Computed values

Q: What does r2SCAN+rVV10 give for a film of P-3m1 La2O2S(0001) on P-3m1 Pd3P2S8(0001)?
A: The work of separation is 0.13 J/m², the shortest distance across is 3.19 Å and the interface dipole is 0.13 eV.

Q: What does r2SCAN+rVV10 with HSE06 band edges give for Rh(001) in contact with ZnAl2O4(001) (spinel structure)?
A: The electron barrier is 3.02 eV.

Q: What does r2SCAN meta-GGA give for a film of AuAl2 on Ge(111)?
A: The interface energy is 0.75 J/m².

Q: What does r2SCAN+rVV10 give for a film of Pm-3m Ti3AlN(111) on R-3m Sr3V2O8(0001)?
A: The shortest distance across is 1.92 Å and the interface dipole is 3.85 eV.

Q: What does r2SCAN+rVV10 give for Fm-3m Th(100) on Cmcm Ca3VN3(100) (remark: this method failed a lab check: work of separation)?
A: The work of separation is 1.41 J/m².

Task: estimate the r2SCAN meta-GGA result for PdTi on amorphous HfO2 (remark: a learned potential made the glass).
Answer: work function of the parted electrode 3.747 eV and unrelaxed work of separation 3.085 J/m²

Q: What does HSE06 hybrid DFT give for interstitially incorporated H at the TiSi2(311)/Si(111) interface, TiSi2 in the C54 phase (1.3×10¹⁴ per cm²) (remark: the contact is strongly strained; an idealized interface; the same calculation in r2SCAN failed its lab check)?
A: The energy relative to the main interface site (as an interstitial, in the interior of Si) is 1.56 eV, the energy relative to the main interface site (as an interstitial, in the interface) is 0.00 eV and the energy relative to the main interface site (as an interstitial, in the interior of C54-TiSi2) is 0.24 eV.

Q: What does r2SCAN+rVV10 give for C2221 BaNb2O6(001) on R-3m CaUO4(01-12)?
A: The work of separation is 1.72 J/m² and the shortest distance across is 2.03 Å.

Task: estimate the r2SCAN with HSE06 band edges result for a film of Au2Bi on 6H-SiC(000-1) (remark: this method failed its lab check).
Answer: electron barrier 0.89 eV and hole barrier 2.02 eV

Task: estimate the a dielectric-dependent hybrid + SOC result for β-Al0.75In0.25GaO3/β-Al1.25In0.5Ga0.25O3 on β-Ga2O3(−201) (remark: this method failed a lab check: barrier for holes).
Answer: hole barrier from the first layer into the second -0.068 eV

Task: estimate the r2SCAN+rVV10 with HSE06 band edges result for Pt(111) in contact with ZrO2(−111) (baddeleyite structure).
Answer: electron barrier 2.26 eV

Task: estimate the r2SCAN+rVV10 result for a film of P-6m2 MoP(0001) on P6_3/mmc Ti3Al(0001).
Answer: work of separation 5.12 J/m², shortest distance across 2.49 Å and contact potential -0.19 eV

Task: estimate the r2SCAN+rVV10 with HSE06 band edges result for the P-4m2 AlInAs2(112) [zincblende (110)]/P-4m2 AlInP2(112) [zincblende (110)] heterointerface, lattice match 2 (remark: not checked against measurements).
Answer: valence offset (film less substrate) 0.56 eV and conduction offset (film less substrate) -0.23 eV

Task: estimate the r2SCAN+rVV10 result for a film of Pm-3m ScPd3(111) on Pm-3m LaB6(111).
Answer: work of separation 3.51 J/m², shortest distance across 2.26 Å and contact potential 0.53 eV

Task: estimate the r2SCAN meta-GGA result for PbSb/amorphous SiO2 (remark: a learned potential made the glass).
Answer: effective work function 4.034 eV, work function of the parted electrode 3.917 eV and unrelaxed work of separation 0.127 J/m²

Task: estimate the r2SCAN+rVV10 with HSE06 band edges result for the monolayer Sb2Te3/Ga(010) interface (remark: this method failed a lab check: a barrier's change between two contacts, against spectra).
Answer: electron barrier -0.182 eV and hole barrier 0.916 eV